DFT results

When Al3Mo8N16 (R-3m) (face: (0 0 1), rich: N) is calculated with r2SCAN meta-GGA, the γ_(001) (most stable termination, N-rich limit) is 1.61 J m-2. We ran r2SCAN meta-GGA on HfW3N6 (P63/mcm) (face: (0 0 1), rich: N) and found that its γ_(001) (most stable termination, N-rich limit) is 2.05 J m-2. We ran r2SCAN meta-GGA on HfRe3N6 (P63/mcm) (face: (0 0 1), rich: N) and found that its γ_(001) (most stable termination, N-rich limit) is 0.93 J m-2.